Calculated properties

With PW6B95-D3(BJ)//ωB97X-D3(BJ), we obtain for the gas-phase addition Nb((CH3)3CN)(N(CH3)2)3 + H2 → NbH((CH3)3CNH)(N(CH3)2)3 (remark: not checked against measurements) an activation enthalpy at 298 K relative to the separated reactants on the singlet surface of 131.8 kJ mol⁻¹.

Calculations on a B-on-Si substitution (B(Si)) in zinc-blende SiC with hybrid DFT (HSE06) yield a r_min(B–C), charge state q = 0 of 1.74 angstrom and a B displacement from the ideal lattice site, charge state 0 of 0.02 angstrom.

With DD-r2SCAN + one-dimensional multiphonon theory with HSE06 coupling, we obtain for a Mn-on-Ga substitution (Mn(Ga)) in InGaZnO₄ [P2/m, #10] (ordered-cation model, N↑ − N↓ equivalent to 3 μB at q = +1 and 4 μB at q = 0) (remark: from an extrapolated curve; other routes probably dominate; such values missed their lab check badly, and real capture can be far faster) a direct multiphonon hole capture cross-section at 300 K, charge state 0 of 1.5e-17 cm².

Calculations on the reaction O-H* + SiMe3Cl → O-SiMe3* + HCl (first ligand exchange) on α-cristobalite SiO2(101) with 4.9 single silanols per nm² (1.63 nm² cell) with transition-state theory on ωB97M-V//r2SCAN+rVV10 (remark: r2SCAN+rVV10 missed its lab check on barriers) yield a common logarithm of the barrier-crossing frequency per free site, in s⁻¹, from the gas at 1 Torr and 100 °C of -7.1, a common logarithm of the barrier-crossing frequency per free site, in s⁻¹, from the gas at 1 Torr and 200 °C of -5.6, a common logarithm of the barrier-crossing frequency per free site, in s⁻¹, from the gas at 1 Torr and 300 °C of -4.5, a common logarithm of the barrier-crossing frequency per free site, in s⁻¹, from the gas at 1 Torr and 400 °C of -3.8, a log10 of the surface reaction rate constant in s⁻¹, starting from the adsorbed state, at 100 °C of -2.6 and a log10 of the surface reaction rate constant in s⁻¹, starting from the adsorbed state, at 200 °C of 0.4.

With LAK on r2SCAN geometries, we obtain for a Ga atom (bonded to 5 O at 1.85 to 1.97 Å) in a-InGaZnO (In:Ga:Zn = 2:1:1) (undefected host, quenched structure no. 1) (remark: such values missed their lab check; a learned potential made the glass) a ⁷¹Ga quadrupole coupling constant (C_Q) of 7.2 MHz.

With DFT (r2SCAN), we obtain for an O atom (bonded to 1 In and 3 Zn; 3.30 Å from the defect) at interstitial H (charge +1; as a hydroxyl; nearest metals Zn at 2.4 Å, Ga at 2.5 Å, Zn at 2.7 Å, Zn at 2.7 Å and Zn at 2.7 Å) in amorphous In-Ga-Zn oxide (In:Ga:Zn = 1:1:4) (remark: such values missed their lab check; a learned potential made the glass; includes a lasting rearrangement of the glass) a ¹⁷O quadrupole coupling constant (C_Q) of 2.92 MHz and an asymmetry parameter of the nuclear quadrupole interaction of 0.27.

Calculations on Hf(OEt)4 adsorbed on bare Ru(0001) (coverage 0.63 per nm², intact) with vdW-DF2 (remark: the same calculation in r2SCAN+rVV10 missed its lab check; counts from the monomer, though the vapour can be largely dimers) yield an adsorption energy E_ads (negative = exothermic) of -1.80 eV.

With r2SCAN+rVV10//rev-vdW-DF2, we obtain for adsorbed CHCHC on Ni/Si-terminated NiSi(111) (remark: the same calculation in rev-vdW-DF2 missed its lab check) an energy of formation from CH₄(g) and H₂(g) of 3.61 eV.

With DFT (r2SCAN), we obtain for Rh_i in amorphous Ti₄₇N₃₃O₂₀ (relaxation started from the biggest holes in the network, averaged over sites) (remark: this method missed its lab check; a learned potential made the glass; the glass settled further at some sites; some hops end in hardly any well; single hops understate the barrier to diffusion) a lowest single-hop migration barrier of 1.21 eV and a saddle-point energy of the lowest-barrier hop relative to bulk Rh of 2.21 eV.

Calculations on adsorbed SiH₄ on Ge(111):Cl with every surface Ge site bearing one Cl (molecular adsorption, coverage 0.80 nm⁻²) with RPBE-D3//r2SCAN+rVV10 (remark: not checked against measurements) yield an adsorption energy E_ads (negative = exothermic) of -0.15 eV.

With r2SCAN+rVV10//rev-vdW-DF2, we obtain for IrH(CO)(ads) → Ir(CO)(ads) + H(ads) on the Ir(111) surface (remark: this method puts whole depositions too far uphill) a reaction energy with each species adsorbed separately of 0.17 eV.

With optB88-vdW//rev-vdW-DF2, we obtain for Al(CH₃CH(CH₂)CH₃)(Cp)_ads → Al(Cp)_ads + CH₃CH(CH₂)CH₃_ads on IrAl(110) (Al/Ir termination, Cp = cyclopentadienyl) (remark: the same calculation in rev-vdW-DF2 missed its lab check; no saddle, as the path falls straight to the products) an E_max(proposed path) − E(adsorbed reactant) of 1.10 eV.

With harmonic transition-state theory on RPBE//rev-vdW-DF2, we obtain for the reaction Rh(MeCp)(chd)* → Rh(cyclo[C(CH2)CHCHCHCH])(chd)* + H* on Rh(211) (chd: 1,3-cyclohexadiene) (remark: a bond is so stretched that an adsorbate may be little more than its pieces) a lg(k_rev/s⁻¹) at 300 °C, site-normalised, unit coverages of -5.6.

With optB88-vdW//rev-vdW-DF2, we obtain for tmeda adsorbed on Co/Si-terminated CoSi(100) precovered with 15.4 Si per nm² (1.56 nm² cell, tmeda: tetramethylethylenediamine) (remark: the same calculation in rev-vdW-DF2 missed its lab check on clean surfaces; the surface itself rearranges; an adsorbed state may be short-lived; the layer is metastable; the clean surface's cell may differ in width) an E_ads − E_ads(clean surface), positive if weaker of 0.62 eV.

Calculations on the gas-phase dissociative ionization e⁻ + ZrF4(NCMe) → ZrF3(NCMe)⁺ + F + 2 e⁻ (NCMe: acetonitrile) with B2GP-PLYP-D3(BJ)//ωB97X-D3(BJ) (remark: not checked against measurements) yield a thermochemical onset at 0 K of 12.29 eV.

With transition-state theory on optB88-vdW//r2SCAN+rVV10, we obtain for the reaction N-H* + HfCp(NMe2)3 → N-Hf(C5H5)(NMe2)2* + HNMe2 (HfCp(NMe2)3 = (cyclopentadienyl)tris(dimethylamido)hafnium) at a full inhibitor layer of pivalic acid (bound by tBuCOOH + NH2* → C5H9O2* + NH3; 3.4 per nm²), less one molecule per cell, on amorphous Si3N4 with 4.3 NH2 and 4.3 NH per nm² (1.16 nm² cell, gas at 10 Pa) (remark: not checked against measurements; from a constrained structure, not a true saddle; its edge-sharing tetrahedra may be unusually reactive; one patch of a glass that a learned potential made; the slab has a lower form; with estimated vibrations) an Arrhenius activation energy at 250 °C, relative to the adsorbed state of 3.90 eV, a log k (base 10, k in s⁻¹) for the surface reaction from the adsorbed state at 250 °C of -26.5 and a base-10 logarithm of the reactive sticking coefficient, 250 °C of -35.7.

Calculations on the reaction HfCp(NMe2)3 → Hf(C5H5)(NMe2)2* + NMe2* (HfCp(NMe2)3 = (cyclopentadienyl)tris(dimethylamido)hafnium) at a full inhibitor layer of CF3COOH (bound by CF3COOH → C2O2F3* + ½ H2; 6.1 per nm²), less one molecule per cell, on pristine Cu(111) (1.48 nm² supercell) with r2SCAN+rVV10 (remark: not checked against measurements; a surface atom is drawn up, over an unknown barrier; from a constrained structure, not a true saddle; the inhibitors move aside, over an unknown barrier) yield an apparent activation energy relative to the separated reactants of 0.58 eV and a transition-state destabilization by the inhibitor (positive if raised), inhibited minus uninhibited surface at their respective best sites of 1.36 eV.

Calculations on a surface Co atom (bonded to 9 Co, and to C and S of the adsorbate; 0.3 Å above the adsorbate-free surface's top heavy atom) beside reacted thiophene (rearranged) on bare Co(0001) surface (θ = 1.19 nm⁻²) with RPBE ΔSCF on r2SCAN+rVV10 geometries (remark: its lab check passed, but had no case like this; its calibration, in a metal, may not carry over; other products may be lower; about the mean of a spin-split line) yield an EB(Co 2p3/2) (EF = 0, calibrated to one experimental line) of 778.33 eV.

With r2SCAN+rVV10//rev-vdW-DF2, we obtain for SiIN(CH₃)₂* dissociation into N(CH₃)₂* + SiI* on the silicon-terminated (210) surface of TiSi (b < c < a setting) (remark: not checked against measurements) a reaction energy with each species adsorbed separately of 0.63 eV.

Calculations on an Au–C defect pair (Au(Si)–C(Si)) in c-Si (charge 0, spin 1/2, about Cs symmetry, nucleus: Si with 4 Si at 2.35 to 2.38 Å, 5.86 Å from the atom with the most spin, mean of 2 alike) with DD-PBE0 on HSE06 geometries (remark: the isotropic part lacks core polarization) yield an isotropic ²⁹Si hyperfine parameter A_iso of -18.5 MHz and a silicon-29 dipolar hyperfine coupling constant (A∥ − A_iso)/2 of -3.97 MHz.

Calculations on the abstraction reaction Cu(dmap)2(g) + H(g) → Cu(CH₃N(CH₂)CH₂CH(CH₃)O)(dmap)(g) + H₂(g) (dmap: 1-dimethylamino-2-propoxide) with transition-state theory with Eckart tunneling on r2SCAN-D4//ωB97X-D3(BJ) (remark: not checked against measurements; spin-contaminated) yield a base-10 logarithm of the limiting high-pressure rate constant k∞ in cm³ molecule⁻¹ s⁻¹ at 100 °C of -8.7, a base-10 logarithm of the limiting high-pressure rate constant k∞ in cm³ molecule⁻¹ s⁻¹ at 200 °C of -8.7, a base-10 logarithm of the limiting high-pressure rate constant k∞ in cm³ molecule⁻¹ s⁻¹ at 300 °C of -8.9 and a base-10 logarithm of the limiting high-pressure rate constant k∞ in cm³ molecule⁻¹ s⁻¹ at 400 °C of -9.1.

With r2SCAN+rVV10//rev-vdW-DF2, we obtain for SiH₃CH₃ on the Si-terminated (110) surface of Mo₃Si (remark: the same calculation in rev-vdW-DF2 missed its lab check) an E_ads (negative if bound) of -1.54 eV and an E_f [CH₄(g)/SiH₄(g)/H₂(g) reference] of -1.29 eV.

With optB88-vdW//rev-vdW-DF2, we obtain for the reaction SiHN(CH3)2* → SiN(CH3)2* + H* on Si-terminated C54-TiSi2(111) (remark: the same calculation in rev-vdW-DF2 missed its lab check) a forward activation barrier from the adsorbed reactant of 0.59 eV.

With LAK on r2SCAN geometries, we obtain for an O atom (bonded to 2 Ga and 1 Zn; 2.62 Å from the defect) at interstitial H (charge -1; as a hydroxyl; nearest metals Zn at 2.5 Å, Zn at 2.6 Å, Ga at 2.9 Å, In at 3.4 Å and Ga at 3.5 Å) in a-InGaZnO (In:Ga:Zn = 1:1:2) (remark: such values missed their lab check; a learned potential made the glass; metals trap two of the electrons, and in HSE06 such forms are almost never as stable as charge +1) a ¹⁷O quadrupole coupling constant (C_Q) of -4.04 MHz.

With rev-vdW-DF2, we obtain for an adlayer of C₂H₅ on the Al-terminated (110) surface of Al₃Ta (surface cell area 1.4 nm²) (remark: not checked against measurements) a mean energy of formation per adsorbate from CH₄(g) and H₂(g) at 6.5 per nm² of 1.27 eV and a mean energy of formation per adsorbate from CH₄(g) and H₂(g) at 7.2 per nm² of 1.44 eV.

Calculations on the reaction 3 Rh(acac)3(g) + 4 SiH4(g) → Rh3Si4(s) + 9 CH3CCH(g) + 9 CH2CO(g) + 7/2 H2(g) + 9 H2O(g) (acac: acetylacetonate) with ωB97M-V with measured sublimation enthalpies and rev-vdW-DF2's formation energy of the solid (remark: this method missed its lab check) yield an enthalpy of reaction at 298 K of 17.78 eV.

Calculations on polar o-HfO₂ with 12.5% of the cations replaced by Nd and 3.12% of the O sites left vacant as compensation (mechanically free, single Hf₂₈Nd₄O₆₂ SQS, monodomain, long axis as 1, polarization as 3, sign of P taken from the fluorite reference) with DFT-LDA (remark: not checked against measurements; the polar phase is strongly distorted) yield an elastic constant C44 of 78 GPa, an elastic constant C55 of 72 GPa and an elastic constant C66 of 91 GPa.

Calculations on a Si monovacancy (V(Si)) in Hf₂Si [I4/mcm, #140] with PBEsol + dilute-defect thermodynamics (remark: not checked against measurements) yield an effective energy of formation of the defect at low temperature, stoichiometric crystal of 2.58 eV.

Calculations on Mg on Ga's site in beta-Ga2O3 [C2/m] (charge 0, spin 1/2, on the Ga site with 6 O at a mean 2.00 Å, about C1 symmetry, nucleus: O with 3 Ga at 1.84 to 1.96 Å, 3.05 Å from the atom with the most spin) with PBEsol on HSE06 geometries yield an isotropic hyperfine interaction with the oxygen-17 nucleus of -3.88 MHz, an anisotropic part b of the ¹⁷O hyperfine interaction (A∥ = a_iso + 2b) of -7.15 MHz, a ¹⁷O nuclear quadrupole coupling e²Qq/h of 4.25 MHz and a ∫(ρ↑ − ρ↓) dV over the atom's Voronoi cell of 0.045 electrons.

With hybrid DFT (HSE06), we obtain for interstitial Ni in cubic SrTiO3 [Pm-3m] a r_min(Ni–O), charge state q = +4 of 1.75 angstrom, a r_min(Ni–O), charge state q = +3 of 1.75 angstrom, a r_min(Ni–O), charge state q = +2 of 1.85 angstrom and a r_min(Ni–O), charge state q = +1 of 2.00 angstrom.

With DFT (PBEsol), we obtain for Mn at the Ru(0001)/β-Si₃N₄(0001) coincidence interface (one impurity atom per 1.58 nm², near-coincidence match of 25:3 surface cells, in-plane rotation 30°, misfit accommodated by straining Si₃N₄ 2.6% and 2.6%) (remark: not checked against measurements; an idealized interface, with no sites tried inside the Si3N4) a segregation energy at the preferred site with respect to the substitutional position in bulk Ru (negative = exothermic) of -0.36 eV.

Calculations on thermal ALD of Mo on Mo(110) from Mo(PF3)6, then O3, then H2 (doses: 10 Pa for 2 s then 100 Pa for 10 s then 100 Pa for 10 s, with 5 s purges) with a mean-field microkinetic model on rev-vdW-DF2 (worse than guessing on published processes) (remark: this model missed its lab check; saturation is unsure, as dense layers rebuild the surface; no growth of Mo, with solid MoO2 favoured; that may be false, as this functional puts deposition too far uphill) yield a net GPC (Mo, 100 °C) of 0.00 atoms/nm², a net GPC (Mo, 200 °C) of 0.00 atoms/nm², a net GPC (Mo, 300 °C) of 0.00 atoms/nm² and a net GPC (Mo, 400 °C) of 0.00 atoms/nm².